Calculated properties

Formula & Case & Method & Remark & s-projected atomic spin population (PAW sphere) [electrons] & p-orbital spin population in the atom's PAW sphere [electrons] & net spin of d character in the atom's projector augmented-wave sphere [electrons] \\
\hline
amorphous InGaZnO₄ quenched at 3 K/ps & In atom (neighbours O at 2.10, 2.11, 2.16, 2.19 and 2.25 Å; nearest metal Zn at 3.18 Å; 3.46 Å from the defect) at an O vacancy (charge +1; the missing O was bonded to 3 Ga; nearest metals Ga at 1.9 Å, Ga at 1.9 Å, Ga at 2.2 Å, Ga at 2.9 Å and Zn at 3.4 Å) & LAK on r2SCAN geometries & a learned potential made the glass; this form is never the stable one in HSE06 & -0.001 & -0.002 & 0.000 \\